Computed values

MACE-MPA-0 (machine-learned potential) predicts that Ta2Si [I4/mcm] (+0.8% uniaxial strain along [110]) has a volume per atom of 16.2 Å³ per atom.

rVV10 gives triclinic C₂₈H₂₄N₂O₄S₄ [P1̄] (1 GPa) (remark: doubtful: the cell isn't fully relaxed) a m_e* of 1.83 m_e.

PBEsol gives tetragonal Sc₅SiTe₄ [I4/m] ((001) plane strained biaxially by +3%) a volume per atom of 24.8 Å³ per atom.

PBEsol gives tetragonal Fe₂Ir₂Co₂GaSi [P4̄m2] an enthalpy of formation of -0.30 eV per atom.